Computed values

Task: estimate the r2SCAN result for Ni1 P1 Sc1 (space group P2_1/m, No. 11).
Answer: mean Bader charge (Sc) 1.57 e, mean Bader charge (Ni) -0.20 e and mean Bader charge (P) -1.36 e